Calculated properties

LC-ωPBE-D3(BJ)/SMD//B3LYP-D4 gives the acidic hydrolysis of Si(SiH3)3–Br (a cluster model for Si after halogen-based etching) at its Si–Br bond by H3O⁺ in water (with 4 extra explicit water molecules and 1 M etchant, via an associative route) (remark: this method missed its lab check; in ωB97M-V/SMD it lies below a neighboring minimum, so is no barrier from that side; probably too high, as the hydronium must stay beside the bond) a Gibbs energy of the second transition state relative to the separated reactants (Si-Br breaks and H transfer, 25 °C) of 40.7 kJ/mol. ωB97M-V/C-PCM//B3LYP-D4 gives the scission by aqueous OH⁻ of the Ge–N bond in a GeF3-NHGe(OH)3 cluster modeling the oxidized surface of germanium nitride (with 3 extra explicit water molecules and 1 M etchant, via an associative route) (remark: this method missed its lab check; in ωB97M-V/SMD it lies below a neighboring minimum, so is no barrier from that side) a Gibbs energy of the second transition state relative to the separated reactants (2 H transfers, 25 °C) of -52.4 kJ/mol and a Gibbs energy of the third transition state relative to the separated reactants (Ge-O forms, 25 °C) of -102.1 kJ/mol. ωB97M-V/C-PCM//B3LYP-D4 predicts that the aqueous cleavage of the Sn-O bond of Sn(OH)3-OSn(OH)3 (a cluster model of SnO2) by HF (6 further explicit waters, etchant at 1 mol/L, a path on which the metal first binds the new group) (remark: this method missed its lab check; in ωB97M-V/SMD it lies below a neighboring minimum, so is no barrier from that side; includes the metal's uptake of water; the metal may hold too few waters; forms with a further bridge, which can be much lower, were left out) has a Gibbs energy of the second transition state relative to the separated reactants (2 H transfers, 25 °C) of -98.6 kJ/mol. LC-ωPBE-D3(BJ)/SMD//B3LYP-D4 gives GeH2(SiH3)–SiH3 + H2O (aqueous Ge–Si cleavage, SiGe cluster model) (adduct-free direct route in pure H₂O, 4 explicit waters in addition to the reactants) (remark: this method missed its lab check; in ωB97M-V/SMD it lies below a neighboring minimum, so is no barrier from that side) a Gibbs energy of the second transition state relative to the separated reactants (Ge-O breaks and H transfer, 25 °C) of 185.6 kJ/mol. LC-ωPBE-D3(BJ)/SMD//B3LYP-D4 gives aqueous Si-O hydrolysis of low-k OSG (cluster model Si(CH3)(OH)2-OSiH3) (+2 explicit H2O, pure H2O, associative) (remark: this method missed its lab check; in ωB97M-V/SMD it lies below a neighboring minimum, so is no barrier from that side) a Gibbs energy of the second transition state relative to the separated reactants (H transfer, 25 °C) of 109.2 kJ/mol. r²SCAN-D4/SMD//B3LYP-D4 predicts that aqueous F⁻-induced Si–Si bond cleavage of SiH2–SiH2 within the SiH2(SiH2)5 ring, a cluster model for a-Si (with 3 extra explicit water molecules and 1 M etchant, via an associative route) (remark: this method missed its lab check; no saddle was found, so a constrained structure stands in for it) has a Gibbs energy of the second transition state relative to the separated reactants (Si-Si breaks, 25 °C) of 96.4 kJ/mol and a Gibbs energy of the third transition state relative to the separated reactants (Si-O forms, 25 °C) of 92.5 kJ/mol. DLPNO-CCSD(T)/CBS//B3LYP-D4 plus ωB97M-V/SMD solvation predicts that the rupture of the Si–N linkage of Si(NHSiH3)2F–NHSiH3 (a molecular model of silicon nitride) by HF and H3O⁺ acting together in water (associative mechanism, 3 additional explicit waters, preformed etchant complex at 1 mol/L) (remark: this method missed its lab check; in ωB97M-V/SMD it lies below a neighboring minimum, so is no barrier from that side) has a Gibbs energy of the second transition state relative to the separated reactants (H transfer, 25 °C) of -15.8 kJ/mol. r²SCAN-D4/SMD//B3LYP-D4 predicts that the cleavage of the Si–Cl bond in Si(SiH3)3–Cl (a cluster model of halogen-etched silicon) by NH3 in aqueous solution (with 3 extra explicit water molecules and 1 M etchant, via an associative route) (remark: this method missed its lab check; no saddle was found, so a constrained structure stands in for it) has a Gibbs energy of the second transition state relative to the separated reactants (Si-Cl breaks, 25 °C) of 42.4 kJ/mol. ωB97M-V/C-PCM//B3LYP-D4 predicts that the aqueous cleavage of the Si-N bond of SiF3-NHSiH3 (a cluster model of silicon nitride) by HF2⁻ (2 further explicit waters, etchant at 1 mol/L, associative path) (remark: this method missed its lab check; in ωB97M-V/SMD it lies below a neighboring minimum, so is no barrier from that side) has a Gibbs energy of the second transition state relative to the separated reactants (H transfer, 25 °C) of -9.3 kJ/mol and a Gibbs energy of the third transition state relative to the separated reactants (Si-O forms and H transfer, 25 °C) of 2.6 kJ/mol. PBE0-D3(BJ)/SMD//B3LYP-D4 predicts that the aqueous cleavage of the Si-O bond of Si(OH)3-OB(OH)2 (a cluster model of borosilicate glass) by two HF (3 further explicit waters, etchant at 1 mol/L, its parts already together, associative path) (remark: this method missed its lab check; in ωB97M-V/SMD it lies below a neighboring minimum, so is no barrier from that side) has a Gibbs energy of the second transition state relative to the separated reactants (H transfer, 25 °C) of 32.6 kJ/mol. r²SCAN-D4/SMD//B3LYP-D4 predicts that the aqueous Ge(OH)-OGeOH + H3PO4 reaction (Ge–O cleavage, GeO cluster model) (with 3 extra explicit water molecules and 1 M etchant, via an associative route) (remark: this method missed its lab check; in ωB97M-V/SMD it lies below a neighboring minimum, so is no barrier from that side) has a Gibbs energy of the second transition state relative to the separated reactants (H transfer, 25 °C) of -32.6 kJ/mol. ωB97M-V/C-PCM//B3LYP-D4 gives HF2⁻-mediated Si–O bond scission in aqueous SiF3-OGa(OH)2(H2O) (a molecular model of gallium silicate) (with 3 extra explicit water molecules and 1 M etchant, via an associative route) (remark: this method missed its lab check; in ωB97M-V/SMD it lies below a neighboring minimum, so is no barrier from that side; includes the metal's uptake of water; the metal may hold too few waters; forms with a further bridge, which can be much lower, were left out) a Gibbs energy of the second transition state relative to the separated reactants (2 H transfers, 25 °C) of -37.1 kJ/mol and a Gibbs energy of the fourth transition state relative to the separated reactants (3 H transfers, 25 °C) of -22.9 kJ/mol. ωB97M-V/SMD//B3LYP-D4 gives the aqueous cleavage of the Si-O bond of SiF3-OSi(CH3)3 (a cluster model of a silylated oxide or low-k film) by water (+3 explicit H2O, pure H2O, associative) (remark: this method missed its lab check; in ωB97M-V/SMD it lies below a neighboring minimum, so is no barrier from that side) a Gibbs energy of the second transition state relative to the separated reactants (H transfer, 25 °C) of 23.0 kJ/mol. DLPNO-CCSD(T)/CBS//B3LYP-D4 plus ωB97M-V/SMD solvation predicts that the aqueous oxidation of the Si-H bond of SiH(OH)2-H by peracetic acid (3 further explicit waters, etchant at 1 mol/L, multistep oxidation) (remark: this method missed its lab check; in ωB97M-V/SMD it lies below a neighboring minimum, so is no barrier from that side) has a Gibbs energy of the second transition state relative to the separated reactants (2 H transfers, 25 °C) of 70.6 kJ/mol. ωB97M-V/C-PCM//B3LYP-D4 gives the solution-phase (water) oxidation of the Si-C bond of Si(OH)F2-CH3, a low-k organosilicate cluster model, by ethaneperoxoic acid (with 3 extra water molecules treated explicitly, 1 mol L⁻¹ etchant, oxidation via a multistep mechanism) (remark: this method missed its lab check; probably too high, as this functional overestimates saddles with a long O-O bond) a Gibbs energy of the second transition state relative to the separated reactants (C-O forms, Si-C breaks and O-O breaks, 25 °C) of 136.8 kJ/mol. r²SCAN-D4/SMD//B3LYP-D4 gives the aqueous cleavage of the Si-Si bond of SiF-Si at a corner of a ten-atom cage cut from silicon and capped with H, as on a (111) face (a cluster model of silicon) by water (helped by NH3) (with 3 extra explicit water molecules and 1 M etchant, via an associative route) (remark: this method missed its lab check; no saddle was found, so a constrained structure stands in for it) a Gibbs energy of the second transition state relative to the separated reactants (Si-Si breaks, 25 °C) of 44.0 kJ/mol. r²SCAN-D4/SMD//B3LYP-D4 predicts that the aqueous cleavage of the Si-O bond of Si(C(CH3)3)(OH)2-OSiH3 (a cluster model of a low-k film or a silane's monolayer) by H3PO4 (with 3 extra explicit water molecules and 1 M etchant, via an associative route) (remark: this method missed its lab check; in ωB97M-V/SMD it lies below a neighboring minimum, so is no barrier from that side) has a Gibbs energy of the second transition state relative to the separated reactants (H transfer, 25 °C) of 84.6 kJ/mol and a Gibbs energy of the third transition state relative to the separated reactants (H transfer, 25 °C) of 86.0 kJ/mol. r²SCAN-D4/SMD//B3LYP-D4 predicts that the aqueous cleavage of the Si-N bond of Si(SiH3)(NH2)2-NHSiH3 (a cluster model of silicon-rich nitride) by HF with H3O⁺ (associative mechanism, 3 additional explicit waters, preformed etchant complex at 1 mol/L) (remark: this method missed its lab check; in ωB97M-V/SMD it lies below a neighboring minimum, so is no barrier from that side) has a Gibbs energy of the second transition state relative to the separated reactants (2 H transfers, 25 °C) of -44.6 kJ/mol. PBE0-D3(BJ)/SMD//B3LYP-D4 predicts that the aqueous cleavage of the Al-O bond of Al(OH)2(H2O)-OSi(OH)3 (a cluster model of a silicate of Al) by acetic acid (3 additional explicit H₂O, etchant at 1 mol L⁻¹, path starting with binding of the new group at the metal center) (remark: this method missed its lab check; in ωB97M-V/SMD it lies below a neighboring minimum, so is no barrier from that side; includes the metal's uptake of water; the metal may hold too few waters; forms with a further bridge, which can be much lower, were left out) has a Gibbs energy of the second transition state relative to the separated reactants (H transfer, 25 °C) of -6.0 kJ/mol. PBE0-D3(BJ)/SMD//B3LYP-D4 predicts that F⁻-induced scission of the Si-Cl bond of the halogen-etched Si model cluster Si(SiH3)3-Cl in water (with 6 extra explicit water molecules and 1 M etchant, via an associative route) (remark: this method missed its lab check; no saddle was found, so a constrained structure stands in for it) has a Gibbs energy of the second transition state relative to the separated reactants (Si-Cl breaks, 25 °C) of -15.1 kJ/mol. PBE0-D3(BJ)/SMD//B3LYP-D4 predicts that Hf silicate Hf-O scission by HF2⁻ (HfF3-OSi(OH)3 cluster, aqueous phase) (3 additional explicit H₂O, etchant at 1 mol L⁻¹, path starting with binding of the new group at the metal center) (remark: this method missed its lab check; includes the metal's uptake of water; the metal may hold too few waters; forms with a further bridge, which can be much lower, were left out) has a Gibbs energy of the second transition state relative to the separated reactants (Hf-F forms and H transfer, 25 °C) of -57.8 kJ/mol, a Gibbs energy of the second intermediate relative to the separated reactants (with the bond whole and a new group other than water on the metal, 25 °C) of -111.9 kJ/mol and a Gibbs energy of the third intermediate relative to the separated reactants (with the bond whole and a new group other than water on the metal, 25 °C) of -118.4 kJ/mol. ωB97M-V/SMD//B3LYP-D4 predicts that the aqueous-phase hydrolysis of the In-P linkage by H3O⁺ in the In(OH)2(H2O)-PH2 cluster representing InP (with 6 extra water molecules treated explicitly, 1 mol L⁻¹ etchant, via hydrolysis) (remark: this method missed its lab check; no saddle was found, so a constrained structure stands in for it; includes the metal's uptake of water; the metal may hold too few waters) has a Gibbs energy of the second transition state relative to the separated reactants (In-P breaks, 25 °C) of -15.9 kJ/mol. ωB97M-V/SMD//B3LYP-D4 gives Zn-Se bond oxidation in an aqueous medium with Br2 as the oxidizing agent (ZnSe represented by a Zn(OH)(H2O)2-SeH cluster) (with 3 extra water molecules treated explicitly, 1 mol L⁻¹ etchant, oxidation via a multistep mechanism) (remark: this method missed its lab check; in ωB97M-V/SMD it lies below a neighboring minimum, so is no barrier from that side; includes the metal's uptake of water; the metal may hold too few waters) a Gibbs energy of the second transition state relative to the separated reactants (Zn-Se breaks and Br-Br breaks, 25 °C) of -55.4 kJ/mol. PBE0-D3(BJ)/SMD//B3LYP-D4 gives cleavage of the Si(OH)2-Si back bond (the Si-Si bond) by aqueous OH⁻ and N(CH3)4⁺ on an edge of a ten-atom Si cluster capped with H, representing a Si(100) face (associative mechanism, 3 additional explicit waters, preformed etchant complex at 1 mol/L) (remark: this method missed its lab check; in ωB97M-V/SMD it lies below a neighboring minimum, so is no barrier from that side) a Gibbs energy of the second transition state relative to the separated reactants (Si-Si breaks, 25 °C) of -4.2 kJ/mol. PBE0-D3(BJ)/SMD//B3LYP-D4 predicts that aqueous Zr–N bond cleavage by H2O2 (O–O bond intact) in the Zr(OH)3-NHZr(OH)3 cluster model of an oxidized zirconium nitride surface (3 additional explicit H₂O, etchant at 1 mol L⁻¹, path starting with binding of the new group at the metal center) (remark: this method missed its lab check; includes the metal's uptake of water; the metal may hold too few waters; forms with a further bridge, which can be much lower, were left out) has a Gibbs energy of the second transition state relative to the separated reactants (H transfer, 25 °C) of -109.7 kJ/mol. PBE0-D3(BJ)/SMD//B3LYP-D4 gives Si-Ge bond breaking by OH⁻(aq) in SiGe modeled as a Si(OH)3-Ge(SiH3)3 cluster (with 3 extra explicit water molecules and 1 M etchant, via an associative route) (remark: this method missed its lab check; in ωB97M-V/SMD it lies below a neighboring minimum, so is no barrier from that side) a Gibbs energy of the second transition state relative to the separated reactants (Si-Ge breaks, 25 °C) of -0.4 kJ/mol. ωB97M-V/C-PCM//B3LYP-D4 gives the aqueous reaction of OH⁻ and N(CH3)4⁺ with Si(NHSiH3)(NH2)2-NH2 (a model cluster for Si3N4) that breaks the Si–N bond (associative mechanism, 3 additional explicit waters, preformed etchant complex at 1 mol/L) (remark: this method missed its lab check; in ωB97M-V/SMD it lies below a neighboring minimum, so is no barrier from that side) a Gibbs energy of the second transition state relative to the separated reactants (H transfer, 25 °C) of 41.4 kJ/mol and a Gibbs energy of the third transition state relative to the separated reactants (Si-N breaks, 25 °C) of 18.4 kJ/mol. LC-ωPBE-D3(BJ)/SMD//B3LYP-D4 gives the aqueous cleavage of the Zn-O bond of Zn(OH)(H2O)2-OSn(OH)3 (a cluster model of an oxide of In, Ga, Zn or Sn, such as IGZO or ITO) by H2O2 (keeping its O-O bond) (3 further explicit waters, etchant at 1 mol/L, a path on which the metal first binds the new group) (remark: this method missed its lab check; in ωB97M-V/SMD it lies below a neighboring minimum, so is no barrier from that side; includes the metal's uptake of water; the metal may hold too few waters; forms with a further bridge, which can be much lower, were left out) a Gibbs energy of the second transition state relative to the separated reactants (H transfer, 25 °C) of -87.0 kJ/mol. ωB97M-V/SMD//B3LYP-D4 predicts that the aqueous-phase hydrolysis of the Ge-Si linkage by H3O⁺ in the GeH(OH)2-SiH3 cluster representing SiGe (dissociative mechanism, 3 additional explicit waters, etchant concentration 1 mol/L) (remark: this method missed its lab check; no saddle was found, so a constrained structure stands in for it; probably too high, as the hydronium must stay beside the bond) has a Gibbs energy of the second transition state relative to the separated reactants (Ge-O forms, 25 °C) of 141.8 kJ/mol. LC-ωPBE-D3(BJ)/SMD//B3LYP-D4 gives the aqueous TaO(OH)2-OTaO(OH)2 + H3PO4 reaction (Ta–O cleavage, Ta2O5 cluster model) (6 additional explicit H₂O, etchant at 1 mol L⁻¹, path starting with binding of the new group at the metal center) (remark: this method missed its lab check; in ωB97M-V/SMD it lies below a neighboring minimum, so is no barrier from that side; includes the metal's uptake of water; the metal may hold too few waters; forms with a further bridge, which can be much lower, were left out) a Gibbs energy of the second transition state relative to the separated reactants (H transfer, 25 °C) of -124.3 kJ/mol and a Gibbs energy of the third transition state relative to the separated reactants (H transfer, 25 °C) of -96.3 kJ/mol. PBE0-D3(BJ)/SMD//B3LYP-D4 gives aqueous F⁻ attack on cluster-modeled low-k organosilicate (SiF3-CH3) with Si-C bond rupture (with 6 extra explicit water molecules and 1 M etchant, via an associative route) (remark: this method missed its lab check; in ωB97M-V/SMD it lies below a neighboring minimum, so is no barrier from that side; the vibrations don't confirm a saddle) a Gibbs energy of the second transition state relative to the separated reactants (Si-O forms, 25 °C) of 19.7 kJ/mol. r²SCAN-D4/SMD//B3LYP-D4 predicts that wet etching of the Si-O bond of SiF3-OAl(OH)3⁻ by H3PO4 (cluster model of a silicate of Al) (with 3 extra explicit water molecules and 1 M etchant, via an associative route) (remark: this method missed its lab check; in ωB97M-V/SMD it lies below a neighboring minimum, so is no barrier from that side; includes the metal's uptake of water; the metal may hold too few waters; forms with a further bridge, which can be much lower, were left out) has a Gibbs energy of the second transition state relative to the separated reactants (H transfer, 25 °C) of -8.3 kJ/mol.